CsIrS2 (R-3m)
functional: WC
calculated minimum vertical band gap: 1.357 eV

Y2ZnTiO6 (R-3)
functional: r²SCAN
remark: doubtful
me*: 2.71 m_e

Hf₃TaTi₆Ir₂ (R3m)
functional: PBEsol
speed of sound (longitudinal, polycrystalline): 4.678 km s⁻¹
transverse sound velocity vt of the polycrystalline aggregate: 2.381 km s⁻¹
ΘD (elastic): 308.1 K

Mg₆Tl₂N (Fm3̄m)
functional: WC
lowest zone-centre optic mode frequency (negative when imaginary): 63.30 cm^-1

RuAl₂ (I4/mmm), -2.25% [110] uniaxial strain
functional: MACE-MPA-0 (machine-learned potential)
remark: without LO-TO splitting
highest phonon wavenumber at q = 0 (without LO–TO splitting): 425 cm^-1

Al₄Se₃S₂ (C2/m)
functional: HSE06
DOS within ~0.2 eV of EF: 0.210 states/eV per atom

Ba2ErPO6 (Fm-3m)
functional: PBEsol
unit-cell parameter a: 7.965 Å
crystallographic density Dx: 7.477 g/cm3
average nearest-neighbor distance ⟨dNN⟩: 2.014 Å
shortest Ba–X distance (X in the first shell): 2.826 Å
largest Ba–ligand distance in the first coordination shell: 2.826 Å

CoNiAl₂ (P4/mmm)
functional: r²SCAN
crystallographic density Dx: 6.189 g/cm3
average nearest-neighbor distance ⟨dNN⟩: 2.458 Å
unit-cell parameter a: 2.822 Å
c: 5.782 Å
average distance from the Al site to its 12 nearest neighbors: 2.583 Å

Nb₄GePN₂ (P6̄m2)
functional: r²SCAN
ρ(300 K): 49 μΩ·cm

ZrCoPtZn (F4̄3m)
functional: PBEsol
remark: without LO-TO splitting
highest phonon wavenumber at q = 0 (without LO–TO splitting): 212 cm^-1

Y₂AlInCl₈ (P1̄)
functional: r2SCAN+rVV10
crystallographic density Dx: 2.992 g/cm3
average nearest-neighbor distance ⟨dNN⟩: 2.684 Å
unit-cell parameter a: 6.325 Å
cell parameter along the b axis: 7.225 Å
c: 8.040 Å
average distance from the Cl site to its 3 nearest neighbors: 2.918 Å

GaBiS₄ (Cmmm)
functional: PBEsol
E_form: 0.0 eV atom⁻¹

Mg₂Ge₃S₃Se₂ (R3̄m)
functional: BLYP
atomic volume: 22 Å3/atom

InAl₄As₂Sb₃ (Cm)
functional: revTPSS
remark: doubtful: it includes the strain energy of another functional's geometry
E_form: -0.2 eV atom⁻¹

NbCdCl4 (C2/m)
functional: r2SCAN+D3(BJ)
average distance from the Cl site to its 3 nearest neighbors: 2.782 Å

Hf₂WN (Immm)
functional: HSE06
remark: without LO-TO splitting
highest phonon wavenumber at q = 0 (without LO–TO splitting): 753 cm^-1

HfTa3Nb2C6 (P3m1)
functional: revTPSS
E_form: -0.8 eV atom⁻¹

Na₂La₄Ta₂S₁₁O (P1), under 4.5 GPa
functional: HSE06
calculated E_gap: 2.1 eV

Zr₆Ta₃Ir₂Rh (Cmmm), (100) plane strained biaxially by +1.5%
functional: PET-OMAD-S (machine-learned potential)
lowest zone-centre optic mode frequency (negative when imaginary): 47.75 cm^-1

Mg2AlIn3O8 (R-3m), on the lattice of Mg2AlGa3O8
functional: PBEsol
lowest zone-centre optic mode frequency (negative when imaginary): 63.27 cm^-1
average electronic part of the relative permittivity: 3.668
static refractive index n(0) averaged over directions: 1.915
optical anisotropy Δn (ne − no): 0.001

Ni4GaAs3 (P-6m2)
functional: PBEsol
lowest zone-centre optic mode frequency (negative when imaginary): 86.69 cm^-1

YScCu₂ (P4/mmm)
functional: LDA
atomic volume: 18 Å3/atom

TaCoSi (F4̄3m)
functional: LDA
calculated E_gap: 1.2 eV

CaCuGa₃ (F222)
functional: PBEsol
atomic volume: 18 Å3/atom